Simulation summary

Q: What does r2SCAN give for InAlP$_{2}$:S (space group P-4m2) with S substituting 1.56% of P, [S_P] = 3.4×10²⁰ cm⁻³ (atomically ordered alloy, neutral dopants on a regular lattice, r2SCAN cell of the dopant-free crystal, SOC off) (remark: the same calculation in HSE06 missed its lab check; the sampled k-points may miss some valleys)?
A: The Drude effective mass of the pure host with as many conduction electrons on a homogeneous positive background is 0.427 m0 and the bare free-carrier plasmon energy of the impurity-free host with the same number of added electrons in jellium is 1.05 eV.

Q: What does HSE06 on r2SCAN geometries give for Mg-doped AlP (F-43m, 7.6×10²⁰ cm⁻³, 3.12% of Al sites substituted) (neutral dopants on a regular lattice, r2SCAN cell of the dopant-free crystal, SOC off) (remark: this method missed its lab check)?
A: The rigid-band m*$_{opt}$ of the dopant-free host at matched hole concentration is 0.616 m0 and the unscreened Drude plasma frequency of the pure host with equivalent rigid-band hole doping is 1.30 eV.

Task: estimate the HSE06 on r2SCAN geometries result for Be-doped GaP (F-43m, 7.7×10²⁰ cm⁻³, 3.12% of Ga sites substituted) (neutral dopants on a regular lattice, r2SCAN cell of the dopant-free crystal, SOC off) (remark: this method missed its lab check).
Answer: rigid-band m*$_{opt}$ of the dopant-free host at matched hole concentration 0.451 m0 and unscreened Drude plasma frequency of the pure host with equivalent rigid-band hole doping 1.54 eV

Q: What does TASK on r2SCAN geometries give for GaAlAs$_{2}$:Si (P-4m2, [Si] = 6.8×10²⁰ cm⁻³, 6.25% of Al sites) (atomically ordered alloy, neutral dopants on a regular lattice, r2SCAN cell of the dopant-free crystal, SOC off) (remark: the same calculation in HSE06 missed its lab check; the sampled k-points may miss some valleys)?
A: The Drude effective mass of the pure host with as many conduction electrons on a homogeneous positive background is 0.337 m0 and the bare free-carrier plasmon energy of the impurity-free host with the same number of added electrons in jellium is 1.67 eV.